{"compound": "Th3P4-type La₃Te₄", "system": "[110] axis strained uniaxially by -2%", "method": "DFT-PBEsol", "calculated E_gap [eV]": 0.0}
{"compound": "RuAgCu2", "space_group": "P2/m", "system": "+1.2% biaxial strain in the (001) plane", "method": "PET-OMat-S (machine-learned potential)", "cell volume per atom [A^3/atom]": 14}
{"compound": "C10H10Cl2HgN6O2", "space_group": "P-1", "system": "at 1.5 GPa", "method": "r2SCAN+D3(BJ)", "remark": "without LO-TO splitting", "highest optical phonon frequency at Γ [cm-1]": 3553}
{"compound": "TiNi₂Zn", "space_group": "P4/mmm, no. 123", "method": "DFT-r2SCAN", "remark": "without LO-TO splitting", "highest optical phonon frequency at Γ [cm-1]": 299}
{"compound": "PbGe₃Se₂Te₂", "space_group": "Fmm2, no. 42", "method": "PET-OMat-S (machine-learned potential)", "cell volume per atom [A^3/atom]": 29}
{"compound": "K₂CuC₂O₆", "space_group": "Fdd2, no. 43", "system": "at 9 GPa", "method": "PBEsol+DMFT", "largest screened d-shell local moment in the paramagnetic phase [Bohr magnetons]": 0.817, "largest instantaneous d-shell moment m_inst [Bohr magnetons]": 0.920}
{"compound": "Ni₂PbGa₂", "space_group": "P6₃/mmc, no. 194", "system": "keeping the Pt₂PbGa₂ lattice", "method": "DFT-PBEsol", "C33 [GPa]": 61.26, "C44 [GPa]": 36.98, "isotropic Poisson ratio (VRH)": 0.248, "longitudinal wave velocity of the polycrystalline aggregate [km/s]": 2.969, "aggregate shear-wave velocity V_S [km/s]": 1.718, "Debye temperature derived from elastic moduli [K]": 212.2}
{"compound": "Cs₂AuRhF₆", "space_group": "Fm3̄m, no. 225", "system": "keeping the Cs₂AgRhF₆ lattice", "method": "DFT-r2SCAN", "median ħω of optical transitions [eV]": 5.699}
{"compound": "Ni2AuTe6", "space_group": "P-31m", "method": "DFT (LDA)", "electronic density of states near the Fermi level (within about 0.2 eV) [states/eV per atom]": 0.513}
{"compound": "Ag₂AuIn₄", "space_group": "C2/m, no. 12", "method": "DFT-r2SCAN", "remark": "without LO-TO splitting", "highest optical phonon frequency at Γ [cm-1]": 156}
{"compound": "MgZnHfO₄", "space_group": "Cm, no. 8", "method": "DFT-r2SCAN", "calculated direct band gap [eV]": 3.740}
{"compound": "Mg₃ZnSTe₃", "space_group": "R3m, no. 160", "method": "TASK", "direction-averaged hole mass m_h (harmonic mean) [mₑ]": 0.558}